First-principles data

HfZrTi4N6 in Cm by AM05 (remark: doubtful: it includes the strain energy of another functional's geometry) -> mixing energy relative to HfTi2N3 and ZrTi2N3 in the C2/m structure 0.500 meV per atom